Computed values

tetragonal LiTaAl2 [P4/mmm, #123]
functional: r2SCAN meta-GGA
calculated band gap: 0.00 eV

triclinic HfZr3TiTcSe12 [P1, #1]
functional: HSE06 hybrid DFT
calculated band gap: 0.72 eV

tetragonal Cd13In2Se16 [I-42m, #121]
functional: HSE06 hybrid DFT
calculated band gap: 1.41 eV

orthorhombic MgBeTe2 [Pna21, #33]
functional: r2SCAN+rVV10
calculated band gap: 2.91 eV